Calculated properties

Crystal  Symmetry  Theory  Remark  Energy of mixing ΔE_mix (reference states: Pt₃Al and Pt₃Ga, both in space group I4/mcm) [meV per atom]
Pt₁₂AlGa₃  P4̄2m  BEEF-vdW  doubtful: it includes the strain energy of another functional's geometry  -0.213
Pt₆AlGa  I4̄2m  BEEF-vdW  doubtful: it includes the strain energy of another functional's geometry  2.075